DFT results

[scalar-relativistic r2SCAN] single gas-phase pair of neutral Mg and V atoms, most stable electronic state found, plus sign indicates excess positive charge on the V side: electric dipole moment at an internuclear distance of 0.45 Å = 3.86 D, electric dipole moment at an internuclear distance of 0.5 Å = 3.81 D, electric dipole moment at an internuclear distance of 0.6 Å = 3.39 D, electric dipole moment at an internuclear distance of 0.7 Å = 2.56 D, electric dipole moment at an internuclear distance of 0.8 Å = 1.30 D, electric dipole moment at an internuclear distance of 0.9 Å = -0.43 D
[PBE0-D3(BJ)] gaseous Cu(OH): electric dipole moment = 3.79 D, HOMO energy, E_HOMO = -6.85 eV, theoretical H-L gap = 4.24 eV, zero-point vibrational energy (ZPVE) = 31.8 kJ/mol, standard-state entropy at 298 K = 245 J/(mol K), wavenumber of the strongest IR-active mode in the harmonic approximation = 802 1/cm